With r2SCAN, we obtain for monoclinic sodium tin iridium sulfide Na2SnIr2S6 (C2/m, no. 12) an energy above the convex hull of 0.0 meV atom⁻¹, an E_coh of 4.23 eV per atom, a crystal density of 5.48 g/cm^3 and a formation energy with SOC of -0.833 eV per atom.
Calculations on monoclinic C6H11N3O3 (P21, no. 4) with r2SCAN+rVV10 yield an energy above the convex hull of 164 meV atom⁻¹, an E_coh of 4.52 eV per atom and a crystal density of 1.41 g/cm^3.